Computed values

Formula & Space group & Case & Theory & Remark & Result \\
\hline
NiSi & Pnma, No. 62 & fluorine displaced off-center from the nickel lattice site & RPBE & not checked against measurements & formation energy relative to the most stable F site in the extreme Ni-rich limit, where a native defect has zero formation energy 1.88 eV; formation energy relative to the most stable F site in the extreme Si-rich limit, where a native defect has zero formation energy 0.00 eV; formation energy above that of the most favorable F site, for chemical potentials at the middle of their allowed range 0.00 eV \\
amorphous Al2O3 on amorphous In3GaZn2O8 & - & Al atom (bonded to 5 O at 1.76 to 2.09 Å; 0.3 Å into the amorphous In3GaZn2O8 from the interface) in a stack & PBEsol ΔSCF on HSE06 geometries & atoms' shifts narrowly missed their lab check; one small model of the interface; the frozen core made Al's shifts 12% off in test molecules; includes this model's interface dipole & Al 2p BE shift (reference: mean peak position inside the amorphous Al$_{2}$O$_{3}$ film) -0.40 eV; Al 2p binding energy shift without final-state screening, measured from the average line inside the amorphous Al$_{2}$O$_{3}$ -0.20 eV; Al 2p binding-energy shift due to final-state effects (reference: average line inside the amorphous Al$_{2}$O$_{3}$ film) -0.20 eV \\
V_O in a-Ga-Zn-O (Ga:Zn = 5:1) & - & 174-atom sample no. 8 & HSE06 + transition-state theory with r2SCAN prefactors & a learned potential made the glass; not checked against measurements & log10 of the effective defect diffusivity in cm²/s at 100 °C, Fermi level at the conduction band minimum, including trapping at charge 0 -31.7; log10 of the effective defect diffusivity in cm²/s at 200 °C, Fermi level at the conduction band minimum, including trapping at charge 0 -25.2; log10 of the effective defect diffusivity in cm²/s at 300 °C, Fermi level at the conduction band minimum, including trapping at charge 0 -21.0; log10 of the effective defect diffusivity in cm²/s at 400 °C, Fermi level at the conduction band minimum, including trapping at charge 0 -18.1 \\
Ce-doped monoclinic ZrO$_{2}$ (P21/c) with 6.25% of cation sites substituted & - & clamped to the polar phase's (111) plane at +2% biaxial strain, in its own lowest orientation, one quasi-random Zr30Ce2O64 cell & HSE06 on r2SCAN+rVV10 geometries & not checked against measurements & energy of the highest filled state with respect to the polar Pca2_1 film's, with the anions as the alignment reference -0.18 eV; ΔE$_{C}$ relative to the polar Pca21 film (aligned at the anions) 0.15 eV \\
reaction MoCl* + H* → Mo* + HCl* on Mo/Si-terminated tetragonal MoSi2(110) & - & - & harmonic transition-state theory on optB88-vdW//rev-vdW-DF2 & the same calculation in rev-vdW-DF2 missed its lab check on barriers & lg(k$_{rev}$/s⁻¹) at 300 °C, site-normalised, unit coverages 10.8 \\
gas-phase dissociative ionization e⁻ + TeCl(OEt) → Te(OEt) + Cl⁺ + 2 e⁻ & - & - & ωB97M-V//ωB97X-D3(BJ) & not checked against measurements & thermodynamic threshold (T = 0 K) 15.72 eV \\
Pca2_1 Hf$_{0.5}$Zr$_{0.5}$O$_{2}$:(La,Ce) with 6.25% La and 3.12% Ce on the cation sublattice and 1.56% charge-compensating V_O on the O sublattice & - & stress-free, one quasi-random Zr15Hf14La2CeO63 cell & r2SCAN+rVV10 & not checked against measurements & mean optical dielectric constant 4.94 \\
Ru(0001) (clean) vs. a-HfO$_{2}$ (6.7 OH nm⁻²) & - & initial uptake of tetrakis(tert-butoxo)hafnium after the inhibitor 3-hexyne (100 Pa; a full layer wherever it stays), precursor at 10 Pa & transition-state theory on optB88-vdW//r2SCAN+rVV10 (no better than guessing on published processes) & r2SCAN+rVV10 missed its lab check on sticking probabilities; first steps on ideal surfaces, not a film's selectivity; one patch of a glass that a learned potential made; this approach missed its lab check on selectivity; uptake on Ru(0001) is rough & log10 of the ratio of the uptake rate on Ru(0001) to that on HfO$_{2}$ at 150 °C -22.7; log10 of the ratio of the uptake rate on Ru(0001) to that on HfO$_{2}$ at 250 °C -20.2; log10 of the ratio of the uptake rate on Ru(0001) to that on HfO$_{2}$ at 350 °C -18.5 \\
clean Ru(0001) surface & - & (2,4-dimethylpentadienyl)(ethylcyclopentadienyl)ruthenium adsorbed on a full inhibitor layer of trimethoxy(propyl)silane (bound by Si(nPr)(OMe)3 → SiC6H15O3* + ½ H2; 1.9 per nm²), less one molecule per cell,, 1.57 nm² cell & optB88-vdW//r2SCAN+rVV10 & not checked against measurements & non-dissociative adsorption energy (negative if bound) -1.19 eV \\
2H-WSe$_{2}$ & - & Sr dopant on a W site, with the pure elements as reservoirs & HSE06 & not converged with the cell's size; a hybrid suits this metal reservoir poorly; not checked against measurements & ΔH$_{f}$ (E$_{F}$ = E$_{VBM}$ + E$_{g}$/2) 2.74 eV; lowest-formation-energy charge state at midgap -1 e; formation energy E$_{f}$ of the defect with charge -1 for a Fermi level at the top of the valence band 3.50 eV \\
θ-Al2O3 & C2/m & vacancy of Al next to a vacancy of O, charge +2, spin 3/2, on the Al site with 4 O at a mean 1.77 Å and the O site with 3 Al at a mean 1.83 Å, about Cs symmetry, nucleus: O with 3 Al at 1.75 to 1.85 Å, 2.65 Å from the atom with the most spin, mean of 2 alike & PBEsol on HSE06 geometries & the ground state is unsure & ¹⁷O hyperfine coupling (A$_{xx}$ + A$_{yy}$ + A$_{zz}$)/3 -2.14 MHz; ¹⁷O anisotropic HFCC A$_{aniso}$ (A∥ = A$_{iso}$ + 2A_aniso) -3.12 MHz; electric quadrupole interaction constant eQV_zz/h of O-17 3.04 MHz; Voronoi spin population of the atom 0.058 electrons \\
Ge & Fd$\bar{3}$m, No. 227 & in tension along [110], other stresses relaxed & PBEsol & not checked against measurements & engineering tensile strain at peak stress 17.5 % \\
SnO$_{2}$ (rutile, P4₂/mnm, clean (110) surface) & - & ligand transfer O* + SO2Cl2 → O-SO2Cl* + Cl*, which hands Cl to a top Sn atom (originally bonded to 5 O), 1.29 nm² cell & r2SCAN+rVV10 & sensitive to the slab's thickness & Bader charge of the reacting Sn at the TS 2.53 e; Bader charge of the reacting O at the TS -1.17 e; Bader charge of the reacting S at the TS 2.91 e; Bader charge of the reacting Cl at the TS -0.37 e \\
transition state for gas-phase oxidative addition of Si$_{2}$H$_{6}$ to Rh(CH$_{2}$CHCH$_{2}$)(CO)$_{2}$ to give Rh(CH$_{2}$CHCH$_{2}$)(SiH$_{3}$)$_{2}$(CO)$_{2}$ & - & singlet path & ωB97X-D3(BJ) & - & imag. freq. (abs. value) 163 1/cm; Hirshfeld charge of the first reactant fragment 0.12 e \\
SiCl2F2 adsorbed on Si-terminated MnP-type RhSi(011) (axes b < a < c) & - & - & r2SCAN+rVV10//rev-vdW-DF2 & the same calculation in rev-vdW-DF2 missed its lab check on binding energies & ΔG$_{ads}$ (harmonic approximation, 200 °C, 10 Pa) 0.75 eV; ΔG$_{ads}$ (harmonic approximation, 300 °C, 10 Pa) 0.99 eV; ΔG$_{ads}$ (harmonic approximation, 400 °C, 10 Pa) 1.22 eV \\
CCCC adsorbed on Si-terminated IrSi(011) (axes b < a < c) & - & - & r2SCAN+rVV10//rev-vdW-DF2 & the same calculation in rev-vdW-DF2 missed its lab check & energy of formation from CH$_{4}$(g) and H$_{2}$(g) 8.88 eV \\
rutile (TiO$_{2}$) & - & Ga dopant on a Ti site, charge +1, spin 1, about Cs symmetry, nucleus: O with 2 Ti at 1.89 to 1.99 Å and 1 Ga at 1.97 Å, 2.77 Å from the atom with the most spin, mean of 2 alike & HSE06 & - & ¹⁷O hyperfine coupling (A$_{xx}$ + A$_{yy}$ + A$_{zz}$)/3 -3.07 MHz; ¹⁷O anisotropic HFCC A$_{aniso}$ (A∥ = A$_{iso}$ + 2A_aniso) 1.51 MHz; electric quadrupole interaction constant eQV_zz/h of O-17 -2.97 MHz; EFG asymmetry (V$_{xx}$ − V$_{yy}$)/V$_{zz}$ 0.63; Voronoi spin population of the atom 0.030 electrons; atomic s spin population ρ$_{s}$ (PAW sphere) 0.001 electrons \\
Ti substituting for one Al atom in the outermost atomic layer of Al-terminated Al$_{3}$Ti(110) & - & - & rev-vdW-DF2 & this method missed its lab check on pure metals & E$_{sub}$ (Ti replacing Al, solid Ti and Al as references) 1.16 eV; segregation energy relative to the equivalent site 5.4 Å below the surface (negative if this site is favored) 0.38 eV \\
HfO$_{2}$ in the orthorhombic Pbcn structure & - & clamped to the polar phase's (001) plane at -2% biaxial strain, in its own lowest orientation & r2SCAN+rVV10 & - & cell volume normalised by the number of cation sites 36.10 Å3; mean in-plane stress (tensile positive) -2.6 GPa \\
gaseous SiI & - & name: iodosilylidyne radical & CCSD(T)//ωB97X-D3(BJ) & - & IE_ad 7.18 eV \\
TiN & Fm$\bar{3}$m, No. 225 & Ru diffusion by exchange with a vacancy, on Ti's site, paired with a vacancy of Ti & RPBE on r2SCAN geometries & not checked against measurements; activation energies built on it missed their lab check & 3D migration barrier 3.28 eV; energy of the highest solute–vacancy exchange transition state above the lowest-energy solute–vacancy pair 2.74 eV \\
gas-phase ion-pair formation e⁻ + Rh(acac)(C2H4)2 → Rh(C2H4)2⁺ + acac⁻ + e⁻ & - & acac: acetylacetonato & B2GP-PLYP-D3(BJ)//ωB97X-D3(BJ) & not checked against measurements; a ground state's spin is unsure & thermodynamic threshold (T = 0 K) 8.01 eV \\
gas-phase dissociative ionization e⁻ + SnHMe2 → SnHMe + CH3⁺ + 2 e⁻ & - & - & CCSD(T)//ωB97X-D3(BJ) & not checked against measurements & thermodynamic threshold (T = 0 K) 11.49 eV \\
gas-phase dissociation AsH2(NEtMe)⁻ → AsH(NEtMe) + H⁻ & - & - & ωB97M-V//ωB97X-D3(BJ) & not checked against measurements; the ion is at best metastable & dissociation energy at 0 K 1.36 eV \\